Calculated properties

## InGa2AlO6 [R3], ε_[0001] = +0.5%, uniaxial
DFT-PBEsol results
remark: doubtful
hole mass (harmonic mean over directions): 1.443 m_e

## θ-Al2O3 [C2/m], +1.6% biaxial strain in the (001) plane
HSE06@PBE results
calculated smallest direct gap: 6.459 eV
expt.: unstrained Al2O3 (sapphire, R-3c): band gap = 9.0 eV (300 K)

## BaSrRu2O6 [Amm2]
PW91 results
density of states within about 0.2 eV of the Fermi level: 0.648 states/eV per atom

## hexagonal Gd2O3 [P-3m1]
DFT-HSE06 results
net magnetic moment: 2.8 μB/atom